Computed values

When Hf(NMe2)4 adsorbed on bare CoSi2(111), ending in a Si-Co-Si trilayer (coverage 0.91 per nm², intact) is calculated with r2SCAN+rVV10, the shortest bond from adsorbate Hf to surface Co is 3.20 Å, the shortest bond from adsorbate N to surface Si is 1.87 Å, the largest change in Hf-N bond length on adsorption is 0.257 Å, the largest change in C-N bond length on adsorption is 0.034 Å and the largest change in C-H bond length on adsorption is -0.012 Å.